Relaxed structures from a DFT study of these cases:
- C on O's site with added H near the interface of amorphous Al2O3 on amorphous InGa3Zn2O8
- C on O's site near the interface of amorphous Al2O3 on amorphous InGa3Zn2O8

They can include metastable forms and reference structures, such as a clean host or a free molecule. Learned potentials proposed many of the starting structures, and made any amorphous part.

A periodic cell (Al52CGa30HIn10O157Zn20, charge +5), relaxed in HSE06:
271
Lattice="11 0 0 0 11 0 0 0 25.3497" pbc="T T T"
Ga 8.258 3.968 0.249
O 7.763 9.387 0.223
O 0.242 9.929 0.303
In 2.462 3.925 0.412
O 5.504 7.162 0.564
Zn 7.319 0.305 0.65
Zn 3.557 0.774 0.773
Ga 9.509 9.165 0.897
Ga 5.481 5.242 0.967
Ga 3.424 7.322 0.954
O 3.627 5.465 1.137
O 8.838 5.556 1.076
O 5.767 3.251 1.212
In 10.889 6.246 1.193
O 1.494 7.753 1.165
O 8.98 2.937 1.588
Zn 10.922 2.946 1.688
O 0.316 1.067 1.755
O 2.936 2.386 1.751
Zn 1.447 9.665 1.89
O 3.187 10.387 2.043
O 8.934 10.593 2.12
O 6.229 0.459 2.286
O 0.649 4.596 2.349
O 9.803 7.85 2.272
Ga 6.06 2.222 2.668
Zn 8.196 6.524 2.683
O 3.917 7.864 2.711
O 5.981 5.601 2.777
Ga 10.232 0.455 3.105
O 7.154 8.109 3.051
Zn 8.713 3.862 3.212
Ga 5.556 7.358 3.364
Ga 2.833 2.123 3.525
In 7.287 10.092 3.471
O 0.328 9.904 3.57
Ga 3.883 10.143 3.669
O 4.659 2.687 3.922
O 7.322 2.666 3.922
O 0.906 6.876 3.932
Ga 10.605 8.157 3.893
Zn 4.774 4.731 3.964
Ga 1.204 4.972 4.055
O 8.747 5.426 4.244
Zn 2.779 7.262 4.247
O 10.049 1.929 4.251
O 5.47 9.872 4.538
O 2.927 0.596 4.554
O 1.728 3.095 4.572
O 3.068 5.33 4.66
O 8.63 10.828 4.914
O 3.017 9.025 5.01
Ga 8.355 1.694 5.134
Zn 1.474 10.249 5.053
O 5.152 7.227 5.214
Ga 5.501 2.636 5.608
O 9.92 8.21 5.561
O 5.966 4.402 5.694
Zn 10.895 2.917 5.789
O 0.508 4.853 5.814
O 6.672 1.308 6.002
Ga 4.65 8.882 5.988
In 8.01 5.126 6.155
In 2.448 4.089 6.437
O 8.843 3.024 6.46
Zn 10.865 6.62 6.452
Zn 4.986 5.894 6.624
Zn 2.766 0.938 6.713
In 9.122 9.737 6.658
O 1.205 10.744 6.839
O 4.084 2.483 6.869
O 4.495 10.597 7.037
O 1.376 7.64 7.088
Ga 6.296 0.027 7.226
O 1.252 2.534 7.305
O 7.148 9.416 7.317
O 9.379 5.944 7.45
O 6.605 6.032 7.713
O 3.483 5.28 7.766
O 4.464 8.178 7.766
O 9.232 0.455 7.943
Ga 1.107 9.248 7.858
Zn 2.813 7.128 8.201
In 8.386 2.306 8.406
O 10.309 9.15 8.451
O 6.363 1.332 8.619
Ga 4.654 2.148 8.678
In 6.359 7.963 8.794
Ga 4.085 9.966 8.804
Ga 0.833 2.451 9.071
Zn 9.558 5.115 9.121
O 3.521 0.831 9.209
Ga 6.33 5.006 9.237
O 2.366 9.363 9.212
O 4.968 3.739 9.486
O 7.84 4.041 9.452
O 10.263 3.277 9.567
Ga 9.928 10.955 9.625
Ga 3.536 4.938 9.81
Ga 9.627 8.021 9.769
O 5.637 9.741 9.829
O 0.555 0.829 9.931
O 2.347 6.369 9.919
O 7.952 7.37 9.945
O 2.22 3.413 9.958
O 5.231 6.371 9.979
Zn 6.73 0.347 10.359
O 8.582 1.138 10.402
O 10.357 6.452 10.361
Zn 2.182 10.93 10.457
H 2.642 2.851 10.618
O 9.721 9.55 10.875
In 9.216 2.812 11.431
In 1.091 6.185 11.426
O 3.692 5.152 11.739
Zn 8.175 6.471 11.75
Ga 4.705 6.695 11.781
O 3.25 10.207 11.875
O 5.937 0.95 11.966
O 8.486 4.553 12.219
O 6.359 6.981 12.446
Zn 5.005 10.367 12.43
O 0.743 10.34 12.635
O 3.673 2.367 12.664
Ga 10.091 9.282 12.665
C 2.447 2.445 12.844
O 0.72 7.901 12.827
Ga 2.295 9.034 12.878
Ga 1.07 1.051 13.033
O 10.643 2.297 12.967
O 3.64 7.636 12.976
O 8.713 7.99 13.045
O 0.215 5.409 13.114
O 1.926 3.533 13.262
Zn 4.301 4.233 13.272
Ga 6.235 1.901 13.442
O 6.129 3.711 13.598
O 8.094 2.07 13.711
Ga 6.932 8.142 13.733
Al 7.895 4.113 13.831
Al 0.047 3.834 13.875
O 6.292 9.891 13.877
Al 0.53 6.753 14.211
O 9.597 10.203 14.281
O 9.465 4.081 14.744
O 2.768 9.133 14.702
Ga 9.168 0.986 14.801
O 7.456 5.609 14.796
O 1.643 0.872 14.914
Al 3.641 7.423 14.883
O 4.158 5.513 14.951
O 5.46 1.338 15.116
O 2.006 6.508 15.056
O 5.659 7.502 15.147
O 10.25 7.213 15.301
Al 6.251 10.775 15.427
O 0.847 4.002 15.518
Al 5.818 5.661 15.593
Al 9.745 8.96 15.575
Al 1.865 10.285 15.596
O 3.151 3.125 15.654
Al 2.543 4.871 15.688
Al 8.73 6.369 15.784
O 10.401 1.867 15.92
Al 1.449 2.355 15.878
O 7.885 0.232 16.024
O 8.149 8.169 15.966
Al 4.715 2.584 16.241
O 0.317 9.642 16.207
Al 9.672 3.466 16.453
O 5.762 4.014 16.491
O 5.525 9.675 16.563
Al 6.499 8.122 16.727
O 3.705 7.717 16.914
O 8.926 5.099 17.036
O 8.053 2.763 17.065
O 2.79 10.469 17.144
O 6.627 6.282 17.19
Al 7.238 4.32 17.432
O 2.378 5.194 17.454
Al 4.106 9.322 17.538
Al 7.903 1.094 17.601
O 1.545 2.268 17.661
O 4.287 1.807 17.765
Al 0.687 9.522 17.942
Al 2.644 6.854 18.056
Al 2.683 0.986 18.221
O 10.462 3.437 18.166
O 1.308 7.959 18.298
O 6.498 0.47 18.421
Al 1.113 4.351 18.426
O 9.382 0.789 18.529
O 6.76 8.438 18.468
O 10.077 9.063 18.522
Al 10.934 1.72 18.565
O 0.927 0.105 18.677
O 0.07 5.744 18.668
Al 9.409 5.032 19.018
Al 7.173 6.738 18.962
O 7.474 4.663 19.138
Al 10.613 7.409 19.143
O 8.899 6.784 19.166
Al 5.16 1.414 19.321
O 4.483 9.304 19.308
O 3.419 6.691 19.64
Al 6.352 9.883 19.574
Al 9.423 10.321 19.557
O 3.34 0.819 19.823
O 1.908 4.183 20.038
O 5.889 6.303 20.084
O 0.543 1.884 20.238
O 6.009 2.714 20.235
O 7.931 10.2 20.333
Al 4.82 7.692 20.488
Al 0.997 0.142 20.608
Al 6.124 4.545 20.564
O 2.036 9.696 20.643
O 5.551 0.243 20.666
O 9.803 4.64 20.708
Al 2.966 5.435 20.795
O 0.09 7.446 20.824
Al 3.764 10.316 20.842
O 10.417 10.429 20.938
O 6.195 8.711 21.14
Al 1.351 2.999 21.28
O 4.361 4.487 21.346
Al 6.61 1.588 21.631
Al 0.067 5.761 21.625
Al 1.65 8.146 21.574
O 3.646 8.312 21.75
O 1.864 6.269 21.883
Al 7.531 9.578 21.948
O 8.274 2.318 22.003
O 7.175 4.839 22.03
Al 8.83 4.168 22.125
O 2.705 2.427 22.285
O 1.015 0.448 22.373
O 0.51 4.023 22.4
O 3.862 10.893 22.602
Al 4.158 3.336 22.682
Al 10.586 10.234 22.718
O 6.957 0.08 22.788
O 9.042 9.062 22.755
O 5.613 2.37 22.894
O 9.786 5.93 22.867
Al 2.485 0.846 23.14
O 0.801 8.857 23.064
O 4.995 6.43 23.159
Al 6.54 5.777 23.402
Al 4.212 7.933 23.4
Al 9.256 7.456 23.546
Al 8.726 1.762 23.635
Al 5.347 10.838 23.585
O 9.29 3.588 23.922
O 7.553 7.135 23.943
O 9.991 0.557 23.982
O 5.455 9.114 23.992
Al 0.053 4.013 24.071
O 4.049 3.471 24.438
O 2.919 8.051 24.59
O 2.136 0.575 24.799
Al 5.71 2.603 24.792
O 6.619 4.613 24.787
Al 1.076 8.425 24.793
O 7.511 1.967 24.901
O 5.169 0.836 25.023
O 0.905 5.215 24.998
O 10.271 7.75 24.974
Al 6.594 8.202 25.018
O 0.582 2.656 25.073
Al 0.425 0.796 25.294

A periodic cell (Al52CGa30HIn10O157Zn20, charge +5), relaxed in HSE06:
271
Lattice="11 0 0 0 11 0 0 0 25.3497" pbc="T T T"
Ga 8.257 3.972 0.247
O 7.773 9.398 0.217
O 0.243 9.934 0.296
In 2.464 3.936 0.416
O 5.5 7.17 0.546
Zn 7.334 0.316 0.64
Zn 3.551 0.773 0.764
Ga 9.519 9.165 0.895
Ga 5.484 5.252 0.967
Ga 3.428 7.335 0.955
O 3.631 5.475 1.134
O 8.858 5.557 1.06
O 5.776 3.261 1.204
In 10.904 6.25 1.191
O 1.5 7.756 1.16
O 8.98 2.933 1.581
O 2.943 2.388 1.734
Zn 10.924 2.945 1.688
O 0.328 1.067 1.757
Zn 1.448 9.678 1.882
O 3.226 10.309 1.952
O 8.955 10.599 2.111
O 6.251 0.47 2.272
O 0.67 4.593 2.337
O 9.824 7.855 2.27
Ga 6.069 2.228 2.656
Zn 8.217 6.517 2.671
O 3.933 7.849 2.715
O 5.998 5.61 2.769
O 7.181 8.106 3.006
Ga 10.247 0.454 3.112
Zn 8.725 3.844 3.211
Ga 5.584 7.373 3.361
In 7.315 10.089 3.445
Ga 2.85 2.129 3.511
O 0.35 9.912 3.57
Ga 3.903 10.111 3.6
O 4.67 2.709 3.898
O 7.319 2.667 3.929
O 0.915 6.871 3.921
Ga 10.63 8.169 3.892
Zn 4.795 4.748 3.966
Ga 1.215 4.971 4.047
O 10.05 1.944 4.242
O 8.761 5.417 4.228
Zn 2.782 7.263 4.242
O 2.975 0.57 4.445
O 5.493 9.817 4.455
O 1.736 3.09 4.565
O 3.081 5.334 4.661
O 8.648 10.832 4.903
O 3.04 9.017 4.999
Zn 1.551 10.313 5.019
Ga 8.36 1.694 5.135
O 5.2 7.217 5.211
Ga 5.507 2.626 5.581
O 9.927 8.207 5.553
O 5.963 4.403 5.701
Zn 10.9 2.931 5.776
O 0.52 4.854 5.807
Ga 4.688 8.881 5.948
O 6.686 1.31 6.014
In 7.995 5.118 6.124
In 2.47 4.094 6.419
Zn 10.855 6.612 6.444
O 8.849 3.027 6.457
Zn 4.983 5.909 6.636
In 9.158 9.749 6.649
O 4.081 2.516 6.822
O 1.139 10.761 6.789
Zn 2.671 0.973 6.954
O 4.579 10.542 6.968
O 1.351 7.636 7.113
Ga 6.345 0.013 7.238
O 1.26 2.563 7.329
O 7.202 9.401 7.33
O 9.355 5.93 7.42
O 6.605 6.017 7.726
O 3.445 5.326 7.774
O 4.5 8.148 7.751
Ga 1.096 9.273 7.828
O 9.209 0.461 7.953
Zn 2.806 7.194 8.219
In 8.384 2.318 8.405
O 10.314 9.178 8.46
O 6.367 1.34 8.627
Ga 4.672 2.164 8.622
Ga 4.108 9.913 8.719
In 6.402 7.95 8.791
O 3.474 0.827 8.896
Ga 0.778 2.552 9.082
Zn 9.492 5.141 9.11
O 2.371 9.435 9.147
Ga 6.312 4.98 9.234
O 10.16 3.274 9.524
O 4.911 3.746 9.455
O 7.801 4.023 9.514
Ga 9.953 10.968 9.623
Ga 3.542 5.014 9.756
Ga 9.689 8.026 9.786
O 5.646 9.75 9.79
O 0.556 0.892 9.901
O 8.011 7.35 9.948
O 1.903 3.85 9.972
O 5.266 6.336 10.001
O 2.623 6.646 10.068
O 10.47 6.438 10.251
Zn 2.289 0.099 10.387
Zn 6.726 0.354 10.37
O 8.584 1.115 10.44
H 2.327 3.24 10.631
O 9.781 9.551 10.889
O 3.041 1.993 11.205
In 1.173 6.087 11.31
In 9.23 2.799 11.43
Zn 8.114 6.478 11.749
O 3.626 5.089 11.764
Ga 4.613 6.688 11.75
O 3.262 10.126 11.777
O 5.885 0.929 11.977
O 8.616 4.577 12.277
C 2.854 1.913 12.441
O 6.295 6.959 12.434
Zn 4.99 10.303 12.411
Ga 10.118 9.268 12.68
O 0.708 7.885 12.775
Ga 2.272 9.041 12.836
O 0.745 10.359 12.768
O 10.846 2.438 12.878
O 3.622 7.63 12.985
O 8.682 7.98 13.028
Ga 1.177 1.086 13.094
O 0.428 5.322 13.07
Zn 4.373 4.221 13.246
O 3.651 2.381 13.288
Ga 6.255 1.874 13.441
O 6.186 3.69 13.537
O 8.156 2.049 13.684
Ga 6.903 8.122 13.708
Al 7.887 4.137 13.828
Al 10.888 3.885 13.891
O 6.282 9.881 13.872
Al 0.599 6.734 14.142
O 9.558 10.149 14.304
O 2.792 9.161 14.672
Ga 9.138 0.917 14.835
O 9.427 4.152 14.829
O 7.434 5.62 14.792
O 4.18 5.524 14.921
Al 3.649 7.456 14.87
O 1.66 0.894 14.963
O 5.523 1.347 15.143
O 2.03 6.54 15.069
O 1.012 3.948 15.25
O 10.277 7.146 15.219
O 5.677 7.517 15.158
Al 6.242 10.754 15.429
Al 5.814 5.687 15.613
Al 9.771 8.89 15.566
Al 1.868 10.278 15.586
Al 2.592 4.907 15.681
O 3.218 3.184 15.754
Al 8.77 6.311 15.753
O 10.323 1.889 15.894
Al 1.584 2.394 15.865
O 8.206 8.1 16.019
O 7.865 0.204 16.053
O 0.329 9.604 16.196
Al 4.762 2.575 16.266
Al 9.564 3.41 16.518
O 5.769 4.029 16.482
O 5.535 9.659 16.573
Al 6.536 8.117 16.742
O 3.698 7.713 16.913
O 7.979 2.751 17.127
O 8.881 5.087 17.071
O 2.794 10.453 17.142
O 6.581 6.281 17.227
O 2.318 5.209 17.438
Al 7.194 4.344 17.476
Al 4.114 9.312 17.544
Al 7.879 1.068 17.629
O 1.546 2.256 17.637
O 4.299 1.786 17.773
Al 0.684 9.513 17.937
O 10.468 3.429 18.138
Al 2.632 6.86 18.056
Al 2.684 0.972 18.215
O 1.293 7.951 18.309
O 6.481 0.447 18.446
Al 1.084 4.372 18.447
O 9.381 0.788 18.525
Al 10.945 1.709 18.544
O 6.769 8.449 18.481
O 10.073 9.066 18.526
O 0.927 0.1 18.663
O 0.026 5.75 18.666
Al 9.373 5.056 19.047
Al 7.155 6.757 18.99
O 7.46 4.671 19.175
O 8.877 6.8 19.208
Al 10.595 7.418 19.159
Al 5.147 1.403 19.341
O 4.481 9.296 19.316
O 3.408 6.689 19.638
Al 6.347 9.881 19.593
Al 9.418 10.322 19.562
O 3.327 0.811 19.826
O 1.892 4.196 20.042
O 5.871 6.306 20.1
O 0.549 1.889 20.216
O 6 2.711 20.239
O 7.929 10.212 20.346
Al 4.812 7.694 20.502
Al 0.999 0.145 20.599
Al 6.111 4.546 20.584
O 2.027 9.693 20.638
O 5.538 0.239 20.685
O 9.802 4.632 20.713
Al 2.959 5.441 20.802
O 0.086 7.443 20.833
Al 3.755 10.307 20.853
O 10.42 10.433 20.934
O 6.198 8.709 21.146
Al 1.343 2.996 21.28
O 4.351 4.485 21.346
Al 6.609 1.589 21.637
Al 0.068 5.76 21.637
Al 1.644 8.151 21.579
O 3.642 8.329 21.752
O 1.864 6.276 21.892
O 8.271 2.322 22
O 7.17 4.843 22.038
Al 7.531 9.581 21.959
Al 8.824 4.173 22.133
O 2.703 2.431 22.279
O 1.011 0.465 22.36
O 0.512 4.025 22.402
O 3.853 10.895 22.607
Al 4.153 3.338 22.685
Al 10.587 10.243 22.717
O 6.957 0.086 22.794
O 9.046 9.068 22.754
O 5.61 2.377 22.892
O 9.779 5.932 22.866
Al 2.48 0.853 23.136
O 4.996 6.443 23.132
O 0.803 8.87 23.063
Al 6.537 5.791 23.404
Al 4.215 7.942 23.403
Al 9.257 7.461 23.548
Al 8.727 1.767 23.631
Al 5.342 10.847 23.587
O 9.29 3.591 23.917
O 7.552 7.149 23.941
O 9.991 0.562 23.977
O 5.46 9.123 23.988
Al 0.053 4.013 24.074
O 4.048 3.481 24.437
O 2.919 8.055 24.584
O 2.128 0.584 24.791
Al 5.708 2.61 24.791
O 6.621 4.628 24.785
Al 1.081 8.432 24.791
O 7.51 1.978 24.894
O 5.167 0.848 25.018
O 0.911 5.218 24.99
O 10.278 7.754 24.969
Al 6.599 8.216 25.02
O 0.573 2.657 25.075
Al 0.423 0.801 25.295

A periodic cell (Al52CGa30HIn10O157Zn20, charge +4, net moment 1 μB), relaxed in HSE06:
271
Lattice="11 0 0 0 11 0 0 0 25.3497" pbc="T T T"
Ga 8.285 3.96 0.218
O 7.822 9.391 0.219
O 5.476 7.116 0.347
O 0.26 9.91 0.305
In 2.5 3.879 0.378
Zn 7.398 0.317 0.676
Zn 3.585 0.712 0.746
Ga 5.498 5.235 0.936
Ga 3.415 7.295 0.943
Ga 9.543 9.141 0.926
O 3.642 5.438 1.104
O 8.849 5.554 1.051
O 5.815 3.258 1.191
In 10.917 6.219 1.227
O 1.507 7.725 1.159
O 9.011 2.93 1.559
O 0.343 1.032 1.747
O 2.953 2.342 1.711
Zn 10.942 2.909 1.666
Zn 1.446 9.662 1.903
O 3.255 10.211 1.882
O 8.946 10.581 2.136
O 6.237 0.429 2.262
O 9.823 7.834 2.308
O 0.64 4.543 2.364
Ga 6.044 2.191 2.643
O 5.969 5.606 2.743
Zn 8.212 6.497 2.679
O 3.953 7.801 2.677
O 7.152 8.095 2.956
Ga 10.264 0.424 3.111
Zn 8.714 3.824 3.193
Ga 5.58 7.353 3.397
Ga 2.792 2.08 3.493
In 7.267 10.065 3.481
O 0.345 9.879 3.587
Ga 3.862 10.037 3.568
O 4.623 2.645 3.864
O 7.333 2.621 3.86
Zn 4.759 4.683 3.909
O 0.887 6.802 3.884
Ga 10.639 8.13 3.945
Ga 1.189 4.901 4.076
Zn 2.759 7.177 4.147
O 8.675 5.381 4.24
O 2.892 0.476 4.329
O 10.025 1.865 4.267
O 5.423 9.745 4.481
O 1.712 3.025 4.606
O 3.05 5.275 4.609
O 2.95 8.921 4.951
O 8.586 10.753 4.958
Ga 8.29 1.626 5.106
Zn 1.53 10.28 5.087
O 5.159 7.191 5.206
Ga 5.352 2.538 5.589
O 5.867 4.303 5.668
O 10.065 8.185 5.657
Zn 10.777 2.906 5.822
O 0.462 4.796 5.824
O 6.549 1.205 5.87
Ga 4.52 8.791 5.988
In 7.863 5.026 6.13
O 8.744 2.931 6.433
In 2.388 4.028 6.487
Zn 4.818 5.856 6.535
Zn 10.811 6.509 6.602
In 9.129 9.679 6.717
O 3.96 2.376 6.842
O 1.108 10.504 6.896
O 4.429 10.46 7.008
Ga 6.226 10.885 7.076
Zn 2.357 0.93 7.245
O 7.119 9.309 7.265
O 1.105 2.516 7.414
O 9.207 5.855 7.412
O 1.299 7.303 7.569
O 3.473 5.199 7.722
O 6.411 5.982 7.687
O 4.287 8.061 7.786
O 9.165 0.38 7.999
Ga 1.055 9.026 7.991
In 8.234 2.222 8.4
O 6.28 1.16 8.497
O 10.235 9.082 8.549
Ga 4.617 1.964 8.571
Zn 2.838 6.78 8.683
In 6.286 7.849 8.74
Ga 3.971 9.783 8.741
O 3.298 0.798 9.042
Ga 5.862 4.906 9.12
Zn 9.096 5.072 9.128
Ga 0.571 2.596 9.178
O 7.422 3.968 9.247
O 2.262 9.41 9.345
O 9.871 3.195 9.465
O 4.738 3.457 9.608
O 5.52 9.581 9.746
Ga 9.833 10.906 9.709
Ga 9.631 7.946 9.89
O 0.411 0.901 9.967
O 5.072 6.333 10.001
O 7.891 7.451 9.979
O 1.763 3.755 10.083
Zn 6.662 0.033 10.218
O 10.173 6.252 10.336
O 8.347 0.959 10.443
Zn 2.133 0.087 10.53
O 2.147 6.927 10.658
Ga 3.416 3.635 10.834
O 9.918 9.477 11.002
O 5.199 1.006 11.141
In 0.811 5.373 11.185
In 9.015 2.641 11.576
Zn 7.943 6.377 11.675
Ga 4.581 6.498 11.77
Ga 2.188 8.313 11.889
O 10.883 3.534 12.047
O 2.817 10.048 11.99
O 8.175 4.493 12.142
O 3.624 4.925 12.093
C 4.971 1.662 12.152
O 3.877 2.353 12.243
Ga 0.775 1.809 12.376
O 6.212 6.868 12.481
O 10.144 1.071 12.789
Ga 9.922 9.14 12.812
O 3.682 7.661 12.918
O 8.54 7.922 13.009
O 0.658 8.32 13.04
Zn 4.293 9.658 13.169
O 0.692 5.624 13.262
Ga 6.167 2.043 13.686
O 7.992 2.174 13.651
Ga 6.818 8.128 13.656
Al 0.147 4.073 13.849
Zn 4.08 4.129 13.778
Al 7.882 4.167 13.846
O 6.165 9.933 13.806
O 1.367 2.763 13.859
O 6.023 3.861 13.944
H 2.565 1.01 14.276
Al 0.74 7.024 14.269
O 9.75 10.042 14.412
Ga 9.404 0.961 14.544
O 9.551 4.042 14.612
O 7.581 5.648 14.845
O 3.383 9.224 14.887
O 2.186 0.802 15.134
Al 3.806 7.489 15.137
O 4.203 5.668 15.167
O 5.801 7.534 15.185
O 5.456 1.355 15.277
O 2.112 6.775 15.291
O 10.355 7.234 15.317
Al 6.334 10.794 15.404
O 3.281 3.335 15.538
Al 5.935 5.643 15.624
Al 1.446 2.454 15.658
Al 2.186 10.141 15.659
O 7.982 0.319 15.845
O 10.572 1.882 15.798
O 0.856 4.238 15.774
Al 8.829 6.447 15.836
Al 9.951 8.945 15.793
Al 2.535 5.079 15.88
O 8.325 8.204 16.136
O 0.626 9.562 16.217
Al 4.757 2.682 16.335
Al 9.862 3.516 16.371
O 5.846 4.051 16.622
O 5.706 9.701 16.589
Al 6.65 8.144 16.774
O 8.21 2.794 16.955
O 9.074 5.111 16.997
O 3.958 7.719 17.098
O 6.776 6.3 17.21
O 2.875 10.383 17.313
Al 7.408 4.317 17.419
Al 8.007 1.121 17.465
O 1.631 2.307 17.555
O 2.595 5.239 17.634
Al 4.312 9.371 17.608
O 4.31 1.87 17.806
Al 0.997 9.519 17.983
Al 2.737 1.032 18.238
O 10.531 3.434 18.167
Al 2.911 6.881 18.264
O 6.61 0.557 18.366
O 9.477 0.755 18.41
Al 1.217 4.326 18.387
O 1.511 7.924 18.407
O 10.281 9.058 18.405
Al 0.013 1.73 18.495
O 6.847 8.445 18.516
O 0.186 5.728 18.646
O 1.012 0.152 18.661
Al 9.536 5.021 18.997
Al 7.299 6.761 18.968
O 7.639 4.621 19.129
O 9.03 6.795 19.138
Al 10.764 7.396 19.109
Al 5.258 1.414 19.308
O 4.616 9.51 19.316
Al 9.527 10.292 19.449
Al 6.417 9.871 19.604
O 3.412 0.851 19.856
O 3.631 6.688 19.858
O 1.973 4.173 20.058
O 6.101 6.263 20.146
O 0.584 1.897 20.204
O 6.087 2.741 20.222
O 8.047 10.155 20.274
Al 6.28 4.515 20.541
Al 1.056 0.159 20.565
O 2.072 9.689 20.585
O 5.726 0.302 20.678
O 9.898 4.662 20.708
O 0.182 7.44 20.815
Al 3.812 10.274 20.811
Al 3.03 5.383 20.859
O 10.482 10.416 20.874
Al 5.063 7.432 21.011
O 6.304 8.732 21.219
Al 1.379 2.99 21.271
O 4.459 4.477 21.403
Al 6.714 1.607 21.582
Al 0.139 5.769 21.627
Al 1.733 8.15 21.568
O 3.691 8.436 21.808
O 1.934 6.261 21.926
Al 7.67 9.618 21.923
O 8.36 2.332 21.971
Al 8.931 4.173 22.125
O 7.264 4.815 22.051
O 1.067 0.437 22.331
O 2.734 2.418 22.285
O 0.552 4.007 22.413
Al 4.224 3.26 22.65
O 3.946 10.929 22.567
O 9.143 9.059 22.743
Al 10.659 10.226 22.667
O 7.125 0.115 22.805
O 5.172 6.685 22.778
O 5.674 2.291 22.881
O 9.848 5.934 22.867
Al 2.535 0.822 23.109
O 0.864 8.857 23.06
Al 6.598 5.816 23.353
Al 9.317 7.457 23.544
Al 4.259 8.071 23.458
Al 5.448 10.934 23.536
Al 8.741 1.711 23.599
O 9.331 3.578 23.921
O 7.602 7.161 23.924
O 10.046 0.546 23.951
O 5.51 9.21 24.029
Al 0.089 3.992 24.08
O 4.112 3.484 24.397
O 2.94 8.02 24.589
O 6.618 4.641 24.734
O 2.162 0.54 24.762
Al 5.752 2.605 24.785
Al 1.09 8.412 24.794
O 7.553 1.976 24.892
O 5.204 0.862 25.015
O 0.933 5.187 25.021
O 10.307 7.73 24.986
Al 6.647 8.236 25
O 0.627 2.627 25.066
Al 0.458 0.769 25.273
